Computed values

DFT (LDA) predicts that a neutral Al-on-In antisite in In2Al2P3As in Cmm2 (32-atom cell, from the pure elements) (remark: doubtful: it includes the strain energy of another functional's geometry) has an E_f of -0.6 eV.
DFT-r2SCAN predicts that a Gd_i^{0} center in CsGdTe4 in P4/nbm, No. 125 (24-atom simulation cell, with respect to the elemental phases) (remark: doubtful) has an E_f of 0.6 eV.
DFT-r2SCAN gives a F_i^{0} center in NaBaGaF6 in P312, No. 149 (27-atom simulation cell, with respect to the elemental phases) an E_f of 0.2 eV.
r2SCAN+SOC predicts that an In_i^{0} center in BaAu2In in R-3m, No. 166 (32-atom simulation cell, with respect to the elemental phases) (remark: doubtful: it includes the strain energy of another functional's geometry) has an E_f of 0.6 eV.
DFT (LDA) predicts that a neutral Mg vacancy (site 7 of 7) in Mg14GaSn in Amm2 (32-atom cell, from the pure elements) (remark: doubtful: it includes the strain energy of another functional's geometry) has an E_f of 0.7 eV.
PET-OMat-S (machine-learned potential) gives a S_i^{0} center in ordered Cd0.5Hg0.25Zn0.25S in I-4, No. 82 (32-atom simulation cell, with respect to the elemental phases) an E_f of 1.5 eV.
DFT-PBEsol gives a V_S^{0} center (site 2 of 4) in a sheet of Sn2PtS4Se2 (27-atom simulation cell, with respect to the elemental phases) an E_f of 2.1 eV.
TM gives a V_Y^{0} center in Y2TiNbGe2 in P-4m2, No. 115 (24-atom simulation cell, with respect to the elemental phases) (remark: doubtful: it includes the strain energy of another functional's geometry) an E_f of 3.9 eV.
DFT-r2SCAN gives a V_Se^{0} center (next to 2 Hg and 2 Zn) in ordered Hg0.5Zn0.5Se0.5Te0.5 in P1, No. 1 (32-atom simulation cell, with respect to the elemental phases) an E_f of 2.2 eV.
DFT-r2SCAN predicts that a Nb_Ir^{0} center in Nb2Mo4IrAl in Pm, No. 6 (32-atom simulation cell, with respect to the elemental phases) has an E_f of 1.1 eV.
rVV10 predicts that a V_Se^{0} center (site 2 of 4) in PtSeTe in P3m1, No. 156 (36-atom simulation cell, with respect to the elemental phases) has an E_f of 1.6 eV.
r2SCAN+SOC gives an Ir_i^{0} center in Ba4Sr5Ir in I4/mmm, No. 139 (30-atom simulation cell, with respect to the elemental phases) an E_f of -0.3 eV.
MACE-MPA-0 (machine-learned potential) predicts that a V_Li^{0} center in Li2BaAs2 in I4/mmm, No. 139 (45-atom simulation cell, with respect to the elemental phases) has an E_f of 1.5 eV.
DFT (LDA) predicts that a Zn_Mg^{0} center in ordered Mg0.4Hg0.2Zn0.4Te in Imm2, No. 44 (30-atom simulation cell, with respect to the elemental phases) (remark: doubtful: it includes the strain energy of another functional's geometry) has an E_f of 1.1 eV.
DFT-PBEsol predicts that a B_i^{0} center in BaGe6 in P2_1/m, No. 11 (28-site supercell, μ_Ba at the Ba-rich limit) has an E_f of 1.9 eV.
r2SCAN+rVV10 gives a V_As^{0} center (next to 2 B) in In2B2PAs3 in Cm, No. 8 (32-atom simulation cell, with respect to the elemental phases) an E_f of 0.8 eV.
DFT-PBEsol predicts that an O_i^{0} center in Ba3FeBi2O9 in P-3m1, No. 164 (30-atom simulation cell, with respect to the elemental phases) (remark: doubtful) has an E_f of 0.8 eV.
DFT-HSE06 gives a V_F^{0} center (site 3 of 3) in ScInCrF6 in C2, No. 5 (27-atom simulation cell, with respect to the elemental phases) an E_f of 5.9 eV.
DFT-HSE06 gives a neutral Te vacancy (site 5 of 7) in CdZn6Te7 in R3m (42-atom cell, from the pure elements) an E_f of 3.3 eV.
PET-OMat-S+D3(BJ) (machine-learned potential) predicts that an I_Br^{0} center in ordered YOBr0.5I0.5 in P4mm, No. 99 (48-atom simulation cell, with respect to the elemental phases) has an E_f of 0.6 eV.
DFT-PBEsol predicts that an O_i^{0} center in rocksalt cadmium monoxide (32-site supercell, μ_O at the O-rich limit) has an E_f of 1.5 eV.
MS1 gives a V_Al^{0} center (next to 8 Al and 2 Rh) in LaRhAl11 in P-1, No. 2 (26-atom simulation cell, with respect to the elemental phases) (remark: doubtful: it includes the strain energy of another functional's geometry) an E_f of 0.4 eV.
PET-MAD-S 1.6 (machine-learned potential) predicts that a La_i^{0} center in La2Ta2O5Se2 in I4/mmm, No. 139 (33-atom simulation cell, with respect to the elemental phases) has an E_f of -1.8 eV.
DFT-HSE06 predicts that a V_Hf^{0} center (next to 12 Al, 1 Hf and 3 Sc) in ScHf3Al8 in P3m1, No. 156 (36-atom simulation cell, with respect to the elemental phases) (remark: doubtful: it includes the strain energy of another functional's geometry) has an E_f of 2.3 eV.